Computed values

Si: silicon with 1 B and 1 F added, and 3 Si removed, in charge state −1, structure f6c192 was studied in PBEsol, where its energy change from the start equals -0.12 eV.